Calculated properties

r2SCAN-D4//ωB97X-D3(BJ) gives the gas-phase electron-impact dissociative ionization Mg(NH2)2 + e⁻ → NH2⁺ + Mg(NH2) + 2e⁻ (remark: not checked against measurements) a thermochemical threshold energy at 0 K of 14.43 eV. PBE0-D3(BJ)//ωB97X-D3(BJ) gives the TaCl2Br + Br channel of gas-phase TaCl2Br2 dissociation (remark: not checked against measurements; a ground state's spin is unsure) a bond dissociation energy at 0 K of 3.82 eV. r2SCAN+rVV10 predicts that the etch step *Au + *Cl → AuCl(g) (the Au is an adatom, and takes Cl from the terrace) on Au(111) whose terrace holds 0.9 Cl atoms per nm² (1.16 nm² cell) has a zero-point correction to the activation barrier of 0.00 eV and a zero-point correction to the reaction energy (to the separated products) of -0.02 eV. HSE06 hybrid DFT predicts that the Fe interstitial in monoclinic ZrO2 (with the pure elements as reservoirs) (remark: a lower state may be missing; a hybrid suits this metal reservoir poorly; not checked against measurements) has a formation energy with Fermi level at valence band top (charge 0) of 3.59 eV and a formation energy with Fermi level at valence band top (charge -1) of 8.48 eV. PBE0-D3(BJ)//ωB97X-D3(BJ) predicts that the gas-phase ion-pair formation e⁻ + Ti(OtBu)2 → Ti(OtBu)⁺ (rearranged) + OtBu⁻ + e⁻ (remark: not checked against measurements) has a thermochemical threshold energy at 0 K of 9.28 eV. r2SCAN+rVV10 with PBEsol's Born charges and ε∞ predicts that Ba-substituted perovskite SrTiO3 (4 Ba on Sr sites per 8 formula units) (one quasi-random cell, (001) film clamped to the lattice of LaNiO3, space group P42mc, pseudocubic axes a ≤ b, single domain at 0 K and fixed strain) (remark: this method missed its lab check; functionals give different forms of the perovskite cell; for one orientation of the dopants; the cell is polar, so this may be a frozen ferroelectric's response; omits the quantum motion that keeps real SrTiO3 non-polar) has a permittivity between fields of ±1 MV/cm (normal to the film) of 19.2, a polarization induced by 1 MV/cm (normal to the film, in the stiffer sense) of 1.58 μC/cm² and an energy density stored at 1 MV/cm (normal to the film, in the stiffer sense) of 0.79 J/cm³. LAK + Landauer transport gives Ru substituting for Sc at the Σ5 (310)[001] symmetric tilt grain boundary in L12 Al3Sc (1.89 solute atoms per nm²) (remark: the same calculation in r2SCAN missed its lab check on pure metals' clean boundaries; may not be converged) a specific resistance added to the clean boundary's of 0.47 fΩ m², a specific resistance of 2.28 fΩ m², a mean electron reflection probability of 56.8 % and a Landauer conductance per area of 0.2493 ×10¹⁵ S/m². PBEsol ΔSCF on r2SCAN+rVV10 geometries predicts that a C atom (bonded to 2 H, N and C; one of 2 alike) of intact adsorbed HNEt2 on bare RuAl(110) (coverage 1.00 per nm²) (remark: not checked against measurements; the hole is probably overscreened in this small cell) has a core-level C 1s binding-energy shift (relative to C bonded to 2 H, N and C in gaseous HNEt2, after adding the adsorbate-free surface's work function) of -0.31 eV.